DFT results

1. Al4SiO8 (#12): LDA mean electron effective mass 0.40 electron masses